First-principles data

hybrid DFT (HSE06) run on near-interface O vacancy in polar-face SiO₂/4H-SiC interface model 3, depth 0.8 Å in a-SiO₂ from interface 1, on Si-face 4H-SiC (0001) (remark: one site in one model; one charge is only metastable; this method missed its lab check) finished: thermodynamic transition level ε(+2/0) relative to the 4H-SiC valence band maximum = -0.22 eV, thermodynamic transition level ε(+1/0) relative to the 4H-SiC valence band maximum = -1.09 eV